DFT results

Within PBEsol, ZrTaGe2 (Pmm2) is found to have a maximum first-shell bond length around tantalum of 3.094 Å.